First-principles data

1. MgIn3 in No. 221: PET-MAD-S 1.6 (machine-learned potential) V/N 24.1 A^3/atom
2. ordered Ta0.25Nb0.75Se2 in No. 10, (100) in-plane biaxial strain of +1.5%, no out-of-plane cell relaxation: r2SCAN meta-GGA avg. NN distance rNN 2.570 Å, smallest first-neighbour distance of niobium 2.569 Å, longest Nb bond length in the first coordination shell 2.710 Å
3. Ti2MoFe in No. 10, -2% [001] uniaxial strain: MACE-MPA-0 (machine-learned potential) V/N 14.7 A^3/atom
4. HfNi6Ge3Si3 in No. 187, -0.75% equibiaxial strain in (0001): PET-MAD-S 1.6 (machine-learned potential) elastic strain energy 1.345 meV atom⁻¹, mean biaxial stress (tension positive) -2.333 GPa